Simulation summary

r2SCAN gives Al substituting for Ru at the Σ7 (321)[-111] symmetric tilt grain boundary in CsCl-type RuAl (substituting for Ru 1.2 Å from the boundary plane, one antisite atom per 1.00 nm²) (remark: not checked against measurements) a bulk-to-segregation-site energy difference for the solute, substitutional in bulk RuAl as reference (negative = exothermic segregation) of -0.38 eV.
r2SCAN gives Ta substituting for Ru at the coincidence interface of RuAl(110) with Ti-terminated TiN(111) (on the most loosely packed Ru site, 1.64 nm²/solute, 13:21 matched surface cells, rotated 11.3°, TiN strained by 1.7%/-1.2%) (remark: not checked against measurements; an idealized interface, with no sites tried inside the TiN) a bulk-to-segregation-site energy difference for the solute, substitutional in bulk RuAl as reference (negative = exothermic segregation) of 0.58 eV.